Simulation summary

Crystal & Space group & Case & Method & Surface energy [J m-2] \\
\hline
NbMnP & Pnma & (210) surface, ending in P over Nb & r2SCAN meta-GGA & 1.79 \\